Simulation summary

Compound  Space group  System  Method  Remark  Result
isolated He⁰–Cs⁰ atom pair  -  spin treatment: unrestricted, state: lowest found  scalar-relativistic r²SCAN  -  number of unpaired electrons (nα − nβ) at r = 1 Å 1; number of unpaired electrons (nα − nβ) at r = 1.1 Å 1; number of unpaired electrons (nα − nβ) at r = 1.2 Å 1; number of unpaired electrons (nα − nβ) at r = 1.3 Å 1; number of unpaired electrons (nα − nβ) at r = 1.4 Å 1; number of unpaired electrons (nα − nβ) at r = 1.5 Å 1
Cu  Fm3̄m  C trapped at a vacancy, equilibrium vacancies, 1 bar CH₄ + 1 bar H₂, compound formation excluded  PBEsol on rescaled r²SCAN geometries  not checked against measurements  log10 of the equilibrium concentration of dissolved C in atoms per host atom at 100 °C -55.9; log10 of the equilibrium concentration of dissolved C in atoms per host atom at 400 °C -28.2; log10 of the equilibrium concentration of dissolved C in atoms per host atom at 800 °C -15.1